Calculated properties

Calculations on Hf2As3S (P4mm, No. 99) with DFT (LDA) yield a density of states within about 0.2 eV of the Fermi level of 0.188 states/eV per atom.

Calculations on Sc3NiCu2 (Cmmm) (+3% biaxial strain in the (001) plane) with DFT-r2SCAN yield a density of states within about 0.2 eV of the Fermi level of 0.664 states/eV per atom and a mean in-plane stress, positive in tension of 4.376 GPa.

With DFT-HSE06, we obtain for WTiSi3C5 (P3m1) (-1.6% uniaxial strain along [11-20]) (remark: doubtful: the cells may differ in a second way, such as a distortion that only some of them made, so their differences needn't come from the stated change) a density of states within about 0.2 eV of the Fermi level of 0.138 states/eV per atom, an energy relative to the unstrained cell of -0.635 meV/atom and a uniaxial stress, positive in tension of -4.198 GPa.

Calculations on 3R-niobium disulfide with optB88-vdW yield a density of states within about 0.2 eV of the Fermi level of 0.980 states/eV per atom and a mean Fermi velocity of 2.113 10⁵ m/s.

With DFT-HSE06, we obtain for NiLi7 (Fm-3m, No. 225) a density of states within about 0.2 eV of the Fermi level of 0.359 states/eV per atom.

With optB88-vdW, we obtain for TaWMo2 (Cmmm, No. 65) a density of states within about 0.2 eV of the Fermi level of 0.444 states/eV per atom and a mean Fermi velocity of 7.382 10⁵ m/s.

With rev-vdW-DF2, we obtain for NiAl4 (R-3m, No. 166) a density of states within about 0.2 eV of the Fermi level of 0.429 states/eV per atom.

Calculations on SnGe (P-3m1, No. 164) (under 2 GPa pressure) with DFT-r2SCAN yield a density of states within about 0.2 eV of the Fermi level of 0.191 states/eV per atom, a mean Fermi velocity of 4.641 10⁵ m/s, a Drude plasma energy (mean over directions) of 2.301 eV, a Drude plasma energy (in the basal plane) of 2.573 eV, a Drude plasma energy (along c) of 1.627 eV and a resistivity times mean free path, ρλ (mean over directions) of 52.16 10⁻¹⁶ Ω m².

With DFT-PBEsol, we obtain for chromium monogermanide (P213, No. 198) ((001) biaxial strain, ε∥ = +1.5%, ε⊥ = 0) a density of states within about 0.2 eV of the Fermi level of 0.953 states/eV per atom, a spin polarisation near the Fermi level of 36.14 %, a largest spin moment on one atom of 0.851 μB, an energy relative to the unstrained cell of 7.188 meV/atom and a mean in-plane stress, positive in tension of 5.698 GPa.

With DFT-PBEsol, we obtain for Sn5C4Ge (I-4m2, No. 119) a density of states within about 0.2 eV of the Fermi level of 0.179 states/eV per atom.

Calculations on Sn5Ge2Pb3 (Imm2, No. 44) with DFT-HSE06 yield a density of states within about 0.2 eV of the Fermi level of 0.148 states/eV per atom.

Calculations on LaZrAu2Ge2 (P-3m1, No. 164) with optPBE-vdW yield a density of states within about 0.2 eV of the Fermi level of 0.628 states/eV per atom.

Calculations on Ga3PAs2 (I4/mmm, No. 139) with TM yield a density of states within about 0.2 eV of the Fermi level of 0.498 states/eV per atom.

Calculations on LaNb2Ru3 (P4/mmm) (+2.4% biaxial strain in the (100) plane, other dimensions held) with vdW-DF3-opt2 yield a density of states within about 0.2 eV of the Fermi level of 0.712 states/eV per atom.

Calculations on HfTiMoZn (P4mm, No. 99) with DFT (LDA) yield a density of states within about 0.2 eV of the Fermi level of 0.861 states/eV per atom and a mean Fermi velocity of 3.534 10⁵ m/s.

With MS-PBEl, we obtain for FeNiZn2 (P4/mmm, No. 123) a density of states within about 0.2 eV of the Fermi level of 0.498 states/eV per atom, a mean Fermi velocity of 4.296 10⁵ m/s, a spin polarisation near the Fermi level of -37.18 % and a largest spin moment on one atom of 2.602 μB.

Calculations on TiRhAl2 (P4mm) with PBEsol+SOC yield a density of states within about 0.2 eV of the Fermi level of 0.794 states/eV per atom and a mean Fermi velocity of 2.239 10⁵ m/s.

Experimentally, Fe0.6Ni0.4 (alloy, Fm-3m) has an ordered moment of 2.44 μB (polycrystal, for Fe, 298 K, disordered, neutron scattering). Calculations on Fe3Ni2 (C2/m) with DFT-PBEsol yield a density of states within about 0.2 eV of the Fermi level of 1.152 states/eV per atom, a spin polarisation near the Fermi level of -40.77 % and a largest spin moment on one atom of 2.533 μB.

Calculations on Ca2ZrFeO6 (Fm-3m) with LDA+U yield a density of states within about 0.2 eV of the Fermi level of 0.135 states/eV per atom, a spin polarisation near the Fermi level of 100 % and a largest spin moment on one atom of 3.693 μB.

With rSCAN, we obtain for CaPdCu4 (F-43m, No. 216) a density of states within about 0.2 eV of the Fermi level of 0.251 states/eV per atom.

With DFT (LDA), we obtain for Cu2SnTe3 (Imm2) (+1% biaxial strain in the (010) plane) a density of states within about 0.2 eV of the Fermi level of 0.150 states/eV per atom, an energy relative to the unstrained cell of 1.726 meV/atom and a mean in-plane stress, positive in tension of 0.970 GPa.

Calculations on BaPt3Si2 (P6/mmm, No. 191) with LAK yield a density of states within about 0.2 eV of the Fermi level of 0.484 states/eV per atom.

With DFT-r2SCAN, we obtain for LaLu2Ga2 (I4/mmm, No. 139) a density of states within about 0.2 eV of the Fermi level of 0.531 states/eV per atom.

Calculations on gray arsenic (R-3m, No. 166) (-1% [11-20] uniaxial strain) with r2SCAN+rVV10 yield a density of states within about 0.2 eV of the Fermi level of 0.080 states/eV per atom, an energy relative to the unstrained cell of 0.636 meV/atom and a uniaxial stress, positive in tension of -0.906 GPa.

With r2SCAN+rVV10, we obtain for TiNb (Fd-3m, No. 227) a density of states within about 0.2 eV of the Fermi level of 1.872 states/eV per atom and a mean Fermi velocity of 3.372 10⁵ m/s.

Calculations on Ba4ZnCd (Cmmm, No. 65) (biaxial ε∥ = -3%, (001) plane) with DFT-PBEsol yield a density of states within about 0.2 eV of the Fermi level of 1.058 states/eV per atom, an energy relative to the unstrained cell of 8.242 meV/atom and a mean in-plane stress, positive in tension of -1.102 GPa.

Calculations on Sr6CuN (C2/m, No. 12) with DFT-r2SCAN yield a density of states within about 0.2 eV of the Fermi level of 0.712 states/eV per atom.

Calculations on MgScCu (I4mm, No. 107) with WC yield a density of states within about 0.2 eV of the Fermi level of 0.757 states/eV per atom and a mean Fermi velocity of 4.452 10⁵ m/s.

With rev-vdW-DF2, we obtain for CrP (Cmcm) a density of states within about 0.2 eV of the Fermi level of 0.939 states/eV per atom and a mean Fermi velocity of 2.498 10⁵ m/s.

Calculations on Zr3Cu4Si2 (P-62m, No. 189) with DFT-r2SCAN yield a density of states within about 0.2 eV of the Fermi level of 0.349 states/eV per atom.

Calculations on anti-ThCr2Si2-type Er2BiO2 with DFT-r2SCAN yield a density of states within about 0.2 eV of the Fermi level of 2.022 states/eV per atom, a spin polarisation near the Fermi level of -94.66 % and a largest spin moment on one atom of 2.748 μB.

With r2SCAN+SOC, we obtain for LaScPt2 (Amm2, No. 38) a density of states within about 0.2 eV of the Fermi level of 0.621 states/eV per atom and a mean Fermi velocity of 3.962 10⁵ m/s.